Formula; Symmetry; Theory; Result
FeScAlCrTe₆; P2₁/m; r2SCAN+rVV10; "density ρ 5.35 g/cm³; signed distance to the hull of all other phases (positive above) 80 meV/atom; E_coh 3.72 eV/atom"
Fe₃CoIr₂; P-3m1; DFT-r2SCAN; "density ρ 13.00 g/cm³; signed distance to the hull of all other phases (positive above) 36 meV/atom; E_coh 5.67 eV/atom; density of states at the Fermi energy 0.82 per eV per atom"